Computed values

Compound, Space group, System, Method, Remark, Result
RbNa2AcI6, "R3, No. 146", "titanium atom occupying an actinium lattice site (TiAc), 1 out of 4", GGA-PBEsol, -, net spin moment of the cell 1 μB; largest spin moment on one atom 0.930 μB
AgHgSBr, Pmma, "Te substituting for S, 1 in 8", HISS+SOC, -, computed widest gap near the Fermi level 2.724 eV; computed gap between filled and empty levels 2.724 eV
PtAgO2, "C2/m, No. 12", "iridium atom occupying a platinum lattice site (IrPt), 1 out of 6", r²SCAN, -, net spin moment of the cell 1 μB; largest spin moment on one atom 0.385 μB
Ti3MoCo2Ge3, "Amm2, No. 38", -, BEEF-vdW, -, density of states within about 0.4 eV of the Fermi level 0.671 states/eV per atom
Be2HgZnTe4(11-20) surface, "P3m1, No. 156", 4.2 Å thick, HSE06, -, surface energy 0.12 J/m²
UHg2(11-20) surface, "P6/mmm, No. 191", 10.1 Å thick, HSEsol, -, density of states within about 0.2 eV of the Fermi level 0.559 states/eV per atom; spin polarisation near the Fermi level -21.32 %; largest spin moment on one atom 2.745 μB
Hf2ZrS4Se2, "C2, No. 5", "two-dimensional (2D) nanosheet, 2 ML", r2SCAN+D3(BJ), -, cleavage energy 0.34 J/m²
MnZn2O3, "Cc, No. 9", "selenium atom occupying an oxygen lattice site (SeO) (site 1 of 3), 1 out of 18", WC, doubtful: it includes the strain energy of another functional's geometry, substitution energy 2.79 eV
Cu7Ge, "Immm, No. 71", -, r²SCAN, -, computed band gap 0.00 eV
Zr10Ti2PdIn3, "P4mm, No. 99", intermediate pair, HSEsol, -, density of states within about 0.4 eV of the Fermi level 0.856 states/eV per atom
Cd6SSe4Te(100) surface, "C2, No. 5", 19.4 Å thick, SCAN+rVV10, doubtful: it includes the strain energy of another functional's geometry, surface energy 0.43 J/m²
HfZr4MoN6, "P3m1, No. 156", "lead atom occupying a zirconium lattice site (PbZr) (site 1 of 4), 1 out of 16", MS-PBEl, -, density of states within about 0.4 eV of the Fermi level 0.358 states/eV per atom
Hf2TaSe6, "C2/m, No. 12", "two-dimensional (2D) nanosheet, 2 ML", r2SCAN+D3(BJ), doubtful, work function 5.00 eV
SrPd4Bi2, -, "(001)-oriented film, ~11 Å thick, indexed on the ordered crystal's axes, outermost Bi replaced by Sn", GGA-PBEsol, -, work function 4.04 eV
Ti6TaIn5, Cmmm, -, GGA-PBEsol, -, bulk modulus 114 GPa
Rb2AuCl(10-10) surface, "R-3m, No. 166", 6.8 Å thick, r²SCAN, -, ionization energy 4.34 eV
RhAg8(110) surface, "I4/mmm, No. 139", 12.0 Å thick, HSE12s, -, density of states within about 0.2 eV of the Fermi level 0.303 states/eV per atom
Ba4Au5Ge3, "Cm, No. 8", "neutral barium vacancy (VBa) (next to 6 Au, 1 Ba and 6 Ge), 36-atom supercell", optB88-vdW, -, density of states within about 0.4 eV of the Fermi level 0.421 states/eV per atom
SrCoSi, "P4/nmm, No. 129", "neutral interstitial nitrogen atom (N_i), 24-atom supercell", r²SCAN, -, largest shift of a host atom 0.225 Å
RbCrSe2, R-3m, -, HSE06, -, computed band gap 1.62 eV
Fe6Al2B, "P-62m, No. 189", -, PBEsol+DMFT, -, largest lasting moment of a d shell in the paramagnet 1.560 μB; largest instantaneous moment of a d shell 2.175 μB
Zr3TiPt4Pd8, "I4/mmm, No. 139", -, MS-B86bl, -, computed band gap 0.00 eV
La2Mn5B4, Fmmm, -, r²SCAN, -, lattice constant a 5.358 Å; lattice constant b 10.15 Å; lattice constant c 11.09 Å; density 6.563 g/cm³; mean distance to the nearest neighbour 2.256 Å; mean distance from Mn to its 4 nearest neighbours 2.133 Å
Ca5Ir3S6O6, "P-62m, No. 189", -, vdW-DF-cx, -, density of states within about 0.4 eV of the Fermi level 0.590 states/eV per atom; spin polarisation near the Fermi level -9.68 %; largest spin moment on one atom 0.491 μB